Calculated properties

Formula & Space group & System & Functional & Remark & Result \\
\hline
amorphous SiO₂ with a surface F coverage of 4.1 nm⁻² & - & etch step (*O)SiF3 + CHF3(g) → *OCHF2 + SiF4(g) (CHF3 breaking the last Si-O back bond; once the site has reacted with 2 HF), at the Si atom initially coordinated to three F at 1.56, 1.57 and 1.57 Å and one O at 1.60 Å, breaking the 1.60 Å bond, 1.45 nm² supercell & HSE06-D3(BJ)//r2SCAN+rVV10 with a CCSD(T) cluster correction & not checked against measurements; one patch of a glass that a learned potential made; one site of one small amorphous model; the surface is metastable, as it has a lower form & reactant adsorption energy (negative if bound) -0.25 eV; energy of the separated products relative to the separated reactants 0.09 eV; E(adsorbed products) − E(separated reactants) -0.17 eV \\
adsorbate-free Ta(110) & - & reaction Mo(CO)6 → Mo(CO)5* + CO* (dissociative adsorption), 1.23 nm² supercell & r2SCAN+rVV10 & this method missed its lab check on barriers; a higher saddle may lie on the way; the saddle covers only a later part of the step; the saddle may be that of another motion & forward reaction barrier from the adsorbed state 2.16 eV; ΔE‡ measured from the infinitely separated reactants -8.22 eV \\
polar o-HfO₂ with 6.25% of the cations replaced by Er and 1.56% of the O sites left vacant as compensation & - & (111)-oriented film at -2% biaxial strain, single Hf₃₀Er₂O₆₃ special quasirandom structure, lowest unconstrained polarization-switching path found for 32 formula units & HSE06 on r2SCAN+rVV10 geometries & 4f levels left out & calculated electronic band gap (at the transition state) 4.76 eV \\
non-crystalline TiSi₂O₆ & - & one CO molecule & r2SCAN on r2SCAN+rVV10 geometries & not checked against measurements; a learned potential made the glass; in some cells counted from a lower form of the glass & solution energy at the most stable site (relative to the free gas, negative if bound, median of 5 cells) -0.15 eV \\
H-covered Si(100)-(2×1) at 1 ML (one H per dimer atom) & - & reaction Si-H* + VCl4 → Si-VCl3* + HCl (ligand exchange on a hydrogen-ended surface), 1.18 nm² supercell & r2SCAN+rVV10 & - & length of the newly formed V-Si bond in the product 2.45 Å \\
diamond (carbon) & - & complex formed by the C self-interstitial and As on a lattice site, charge -1, Cs symmetry, local vibrational mode: the 3rd highest of 5 found about its light atoms, mostly of atoms other than the defect's C & RPBE at r2SCAN's lattice & the defect has a further local mode, which wasn't calculated & ω_harm 1454 cm^-1 \\
AlN(0001) with a 3:4 F:top-layer Al ratio, after substitution of 1.0 N nm⁻² by 3 F apiece & - & reaction N(surface) + 3 HF(g) → 3 F(surface) + NH3(g), 1.00 nm² supercell & HSE06//r2SCAN+rVV10 & not checked against measurements; a rebuilt layer, which a real surface needn't reach; the polar slab has an unscreened field & mean ΔE_rxn from zero up to this coverage -3.88 eV \\
gaseous BrNO & - & name: nitrosyl bromide & G0W0@ωB97X-D3(BJ)//ωB97X-D3(BJ) & not checked against measurements & ionization energy of occupied level 5, counted from the highest, degenerate levels grouped 22.4 eV; ionization energy of occupied level 6, counted from the highest, degenerate levels grouped 24.8 eV; ionization energy of occupied level 7, counted from the highest, degenerate levels grouped 39.2 eV \\
alpha-quartz GeO2 & P3121 & Mg on Ge's site, net spin 1 μB at charge -1 and 0 μB at charge -2 & HSE06 hybrid DFT & - & mass-weighted lattice relaxation ΔQ between the -1 and -2 charge states 3.64 amu^½ Å; largest atom displacement on changing charge state, -1/-2 0.27 Å \\
Cl-covered ZrN(100) at a coverage of 19.1 Cl atoms/nm², starting from the clean surface & - & removal of one surface atom as Zr(g), 0.84 nm² supercell & r2SCAN+rVV10 & not checked against measurements; a rebuilt layer, which a real surface needn't reach; an upper bound; its electronic state is in doubt; the slab may be too thin & ΔE_rem (minimum over sites found, any ligands supplied by the surface) 11.88 eV \\
hydroxylated monoclinic HfO₂(1̄11) surface (2.3 terminal OH/nm², 2.3 bridging OH/nm²) & - & Cl atom (in Cl3HMoO; bonded to Mo, and to Hf of the surface; one of 2 alike) of the adsorbed product of the step O-MoCl4* + H2O → O-MoCl3(OH)* + HCl (earlier: MoCl5 binds at O-H and loses Cl as HCl), 0.76 nm⁻² coverage & r2SCAN ΔSCF on r2SCAN+rVV10 geometries & its lab check passed, but had no case like this; the product may have lower forms & EB(Cl 2p3/2) (adsorbate-free surface E_vac = 0, calibrated to one experimental line) 204.05 eV \\
surface reaction Ni(CH₃CH(CH₂)NCHCHNCH(CH₃)CH₃)(ads) → Ni(ads) + CH₃CH(CH₂)NCHCHNCH(CH₃)CH₃(ads) on NiAl(100) (Al termination) & - & - & harmonic transition-state theory on rev-vdW-DF2 & this method missed its lab check on barriers & base-10 logarithm of the forward reaction rate constant in s⁻¹ at 200 °C 2.1; base-10 logarithm of the forward reaction rate constant in s⁻¹ at 300 °C 4.0; base-10 logarithm of the forward reaction rate constant in s⁻¹ at 400 °C 5.3; log10 of the site-normalized backward rate constant in s⁻¹ at unit coverages, 300 °C 2.0 \\
aqueous-phase oxidation of the Ge-Ge bond of Ge(GeH₃)₃-GeH₃ (Ge cluster model) by H₂O₂ + F⁻ & - & extra explicit H2O: 3, etchant: 1 M and preassociated, oxidation: single-step & ωB97M-V/SMD//B3LYP-D4 & this method missed its lab check; ωB97M-V's barriers for Ge and SiGe are far above those from measured etch rates & electronic part (gas phase) of the Gibbs activation barrier at 25 °C 42.7 kJ/mol; continuum solvation contribution to the Gibbs energy of activation at 25 °C 68.1 kJ/mol; zero-point component ΔE_ZPE of the Gibbs activation energy at 25 °C -4.4 kJ/mol; thermal enthalpy term ΔH‡_therm of the Gibbs energy of activation at 25 °C 1.0 kJ/mol; entropic component of the activation free energy (−TΔS, 25 °C) 53.3 kJ/mol \\
amorphous In-Ga-Zn oxide (In:Ga:Zn = 5:1:3) & - & In atom (bonded to 5 O; 2.58 Å from the defect) at interstitial H (charge -1; as a hydroxyl; nearest metals Zn at 2.3 Å, In at 2.6 Å, Ga at 2.8 Å, In at 2.9 Å and Zn at 3.0 Å) & HSE06 on r2SCAN geometries & such values missed their lab check, which had only other elements; a learned potential made the glass; it may ionize in a larger cell; metals trap two of the electrons, and in HSE06 such forms are almost never as stable as charge +1 & ¹¹⁵In C_Q -202 MHz \\
a (101) superlattice of rutile TiO2 and ZrO2 & - & 1 and 3 cation planes in turn, stress-free, space group Pc, the ideal rutile cell's axes & DFT-LDA & the same calculation in r2SCAN+rVV10 missed its lab check; the cell is polar, so this may be a frozen ferroelectric's response; undoped rutile TiO2 comes out much too soft & a-axis soft-mode frequency 190 cm^-1; b-axis soft-mode frequency 89 cm^-1; frequency of the soft mode polarized along c 210 cm^-1; soft-mode share of the a-axis lattice permittivity 0.52; soft-mode share of the b-axis lattice permittivity 0.10; ratio of the soft-mode dielectric strength to the ionic permittivity along c 0.11 \\
adsorbate-free Co(0001) & - & etch step CH3Cl(g) → CH3 (on 3 Co) + Cl (on 3 Co) (CH3Cl breaking its C-Cl bond), 0.84 nm² supercell & rev-vdW-DF2//r2SCAN+rVV10 & not checked against measurements; a higher saddle may lie on the way; the saddle covers only a later part of the step; the saddle may be that of another motion & transition-state energy relative to the initial state of the path 0.27 eV; relative energy of the transition state, with the separated reactants as zero -1.84 eV \\
the reaction CH3CH2OH* → CH3CHOH* + H* on Mo(110) precovered with 10.7 CO per nm² & - & 1.12 nm² cell & rev-vdW-DF2 & this method missed its lab check on clean surfaces' barriers & energy barrier for the surface reaction from the adsorbed initial state 1.15 eV; ETS − E(gas-phase reactant) 0.66 eV \\
InP (indium monophosphide) & - & Li-on-In substitution, charge -2, Td symmetry, local vibrational mode: the highest of 3, 3-fold degenerate & HSE06 at r2SCAN's lattice & - & vibrational wavenumber in the harmonic approximation using a cell with 64 sites and a single k point 417 cm^-1 \\
two H trapped at one O vacancy in amorphous In–Ga–O with an In:Ga cation ratio of 1:2 & - & mean of the values at the individual sites & HSE06 + transition-state theory with r2SCAN prefactors & a learned potential made the glass; not checked against measurements; only 4 of 8 sites gave a value; a larger cell would probably lower r2SCAN's barrier at some sites & log10(Γ/s⁻¹) of the minimum-barrier 2 H(metal) → H₂ transition, q = 0, T = 100 °C -7.7; log10(Γ/s⁻¹) of the minimum-barrier 2 H(metal) → H₂ transition, q = 0, T = 250 °C -1.6; log10(Γ/s⁻¹) of the minimum-barrier 2 H(metal) → H₂ transition, q = 0, T = 400 °C 1.8 \\
Ni(CH2CHCH2)Cp adsorbed on Al-terminated Ni2Al3(10-11) & - & - & detailed balance with unit sticking on optB88-vdW//rev-vdW-DF2 & the same calculation in rev-vdW-DF2 missed its lab check on binding energies & log10 k_des (s⁻¹) at 200 °C 4.1; log10 k_des (s⁻¹) at 300 °C 6.4; log10 k_des (s⁻¹) at 400 °C 8.0 \\
oxygen interstitial close to the amorphous Al₂O₃/amorphous InGaZn₄O₇ interface & - & host a-Al₂O₃, depth from interface 1: 4.4 Å, bonded neighbors: 3 Al at q = +2, 4 Al at q = -2 & HSE06 hybrid DFT & one site in one model & integrated spin density in charge state -2 0.00 μ_B; length of the shortest bond formed by the O atom, with Al, charge state -2 1.795 Å; IAO-based partial atomic charge on O at total charge -2 -0.87 e \\
the gas-phase dissociation NbF5(thf)⁻ → NbF5⁻ + THF & - & thf: tetrahydrofuran & ωB97M-V//ωB97X-D3(BJ) & not checked against measurements & 0 K dissociation energy 0.65 eV \\
CoSi2 & Fm-3m & fluorite-type structure, in shear on (110) along [001], other stresses relaxed & r2SCAN meta-GGA & past the first instability in r2SCAN & ρv² of the slowest elastic wave under 14% shear strain 7.8 GPa \\
SF₆ adsorbate on a bare β-Si₃N₄(0001) slab & - & coverage 0.67 × 10¹⁴ cm⁻², molecular state & r2SCAN+rVV10 & not checked against measurements; the surface is metastable, as it has a lower form; at best metastable, as a reacted form is lower in r2SCAN+rVV10 & electronic adsorption energy ΔE_ads, exothermic negative -0.45 eV \\